First-principles data

According to r²SCAN, tetragonal AlInNSb [P-4m2] has a ρ<sub>calc</sub> of 5.643 g/cm³, a nearest-neighbor distance averaged over all atoms of 2.240 Å, a cell parameter a of 3.631 Å, a lattice constant c of 12.39 Å and an average nearest-neighbor distance at the 4-coordinate N site of 2.072 Å.

At the rev-vdW-DF2 level, hexagonal InBN<sub>2</sub> [P-62m] shows a ρ<sub>calc</sub> of 5.134 g/cm³, a nearest-neighbor distance averaged over all atoms of 1.636 Å, a cell parameter a of 5.272 Å, a lattice constant c of 6.194 Å and an average nearest-neighbor distance at the 3-coordinate In site of 2.039 Å.

According to GGA-PBEsol, monoclinic AlGaCu<sub>2</sub>O<sub>4</sub> [C2/m] has a ρ<sub>calc</sub> of 5.737 g/cm³, a nearest-neighbor distance averaged over all atoms of 1.872 Å, a cell parameter a of 11.47 Å, a unit cell dimension b of 2.906 Å, a lattice constant c of 5.050 Å and an angle β between the conventional lattice vectors a and c of 98.42 degrees.

According to GGA-PBE, orthorhombic TiHfSr<sub>2</sub>O<sub>6</sub> [Amm2] has a ρ<sub>calc</sub> of 6.101 g/cm³, a nearest-neighbor distance averaged over all atoms of 2.086 Å, a cell parameter a of 8.011 Å and a unit cell dimension b of 5.784 Å.

In experiments on MnO2 (Fd-3m), a = 8.029 Å (spinel (λ)). In experiments on MnO2 (pyrolusite, P42/mnm), the density is 5.026 g/cm³ (specific gravity). According to GGA-PBE, lambda-MnO<sub>2</sub> has a ρ<sub>calc</sub> of 4.295 g/cm³, a nearest-neighbor distance averaged over all atoms of 1.922 Å, a cell parameter a of 8.132 Å and an average nearest-neighbor distance at the 6-coordinate Mn site of 1.922 Å.

Measurements on NbAs (tetragonal, I41md) find a density of 7.93 g/cm³. At the GGA-PBEsol level, NbAs [P-6m2] shows a ρ<sub>calc</sub> of 8.135 g/cm³, a nearest-neighbor distance averaged over all atoms of 2.608 Å, a cell parameter a of 3.381 Å, a lattice constant c of 3.460 Å and an average nearest-neighbor distance at the 6-coordinate As site of 2.608 Å.

At the GGA-PBEsol level, tetragonal SnZrPb<sub>2</sub>O<sub>6</sub> [P4/mmm] shows a ρ<sub>calc</sub> of 8.630 g/cm³, a nearest-neighbor distance averaged over all atoms of 2.210 Å, a cell parameter a of 4.122 Å, a lattice constant c of 8.160 Å and an average nearest-neighbor distance at the 6-coordinate Sn site of 2.045 Å.

At the GGA-PBEsol level, rhombohedral Ag<sub>6</sub>YLu [R-3m] shows a ρ<sub>calc</sub> of 9.890 g/cm³, a nearest-neighbor distance averaged over all atoms of 2.888 Å, a cell parameter a of 4.760 Å, a lattice constant c of 23.39 Å and an average nearest-neighbor distance at the 8-coordinate Lu site of 2.897 Å.